[DFT (r2SCAN)] V_O+H complex in a-InWO with In:W = 14:1, site average (remark: a learned potential made the glass; not checked against measurements; only 6 of 12 sites gave a value): ΔEr per H, empty vacancy (charge +2) + H2(g) → filled vacancy (charge +1), Fermi level at the conduction-band minimum, negative = exothermic = 0.42 eV
[DD-PBE0] hydrogen-occupied oxygen vacancy (one H) in a-In-Sn-Zn-O, metal atomic ratio In:Sn:Zn = 4:1:1, site average (remark: a learned potential made the glass; not checked against measurements): ΔEr per H, empty vacancy (charge 0) + H2(g) → filled vacancy (charge +1), Fermi level at the conduction-band minimum, negative = exothermic = -0.29 eV, ΔEr per H, empty vacancy (charge +2) + H2(g) → filled vacancy (charge +1), Fermi level at the conduction-band minimum, negative = exothermic = -0.14 eV